Task: estimate the GGA-PBEsol result for diindium pentatelluride (I4/m) (ε_[001] = +0.75%, uniaxial).
Answer: frequency of the lowest Γ-point optical mode (negative values denote imaginary frequencies) 39.41 1/cm